DFT results

Y2PtZn (No. 225); r2SCAN meta-GGA; energy above competing phases: 41 meV/atom; states at Fermi level: 0.45 per eV per atom
LiZnAs (No. 186); r2SCAN meta-GGA; calculated band gap: 1.06 eV [experimental value: LiZnAs (F-43m): band gap 1.5 eV (direct)]
Sr3Ru(CN)4 (No. 160); r2SCAN+rVV10; formation energy: -0.60 eV per atom
Na2SO4-III; r2SCAN meta-GGA; formation energy: -1.97 eV per atom [experimental value: formation enthalpy -330.9 kcal/mol, or -2.0499 eV/atom (III, 298 K)]
LiNb3I8 (P3m1); r2SCAN+D4; density: 5.61 g/cm³; energy above competing phases: 28 meV/atom
BaPbF6 (P-1); r2SCAN meta-GGA; calculated band gap: 3.44 eV
AlReO2F4 (No. 123), element: Re; r2SCAN+U+V (U and V by linear response); largest moment of an atom by r2SCAN+U+V: 0.00 μB
Pb2BiVO6 (No. 36); r2SCAN meta-GGA; density: 7.77 g/cm³; energy above competing phases: 7 meV/atom; cohesive energy: 4.76 eV/atom
ZrRuP (No. 62); r2SCAN meta-GGA; net magnetic moment: 0.00 μB per atom
LiOH (No. 129); HSE06 hybrid DFT; calculated band gap: 5.94 eV
CsAg3O2 (P-3m1); r2SCAN meta-GGA; net magnetic moment: 0.00 μB per atom
SrTl2Pb (No. 123); r2SCAN, for the best-conducting or the mean polarisation; energy of the lowest plasmon for the best-conducting or the mean polarisation: 10.62 eV
Ba2Zn3Bi4 (P4mm); r2SCAN+rVV10; share of sunlight that a flat surface absorbs: 47 %; plasmonic quality −ε1/ε2 at 1064 nm: 0.00; reflectance at 1064 nm: 54 %; transmittance of daylight through a film 10 nm thick: 22 %; contrast of the reflectance between polarisations at 1064 nm: 17 points
OsSbTe (No. 14); r2SCAN+rVV10; volume: 22.2 Å³ per atom
Ca7Mg6Si14 (No. 191); r2SCAN, from the optical spectrum; plasma energy of the free electrons: 2.54 eV
AsSI (No. 33); r2SCAN+rVV10 with independent particles and r2SCAN+rVV10's gap; electronic permittivity by independent particles: 8.28; spread of the onset of absorption between polarisations: 0.07 eV